First-principles data

Crystal  Symmetry  Theory  Average distance from the Sb site to its 6 nearest neighbors [Å]
KRbLaSbSe4  P2/m  r2SCAN  2.947
monoclinic La6SbPSe4  No. 12  r2SCAN  3.161
Ca2AlGaSb2O10  C2  r2SCAN  1.975
Ca2HfZrSb4  P2/m  r2SCAN  3.047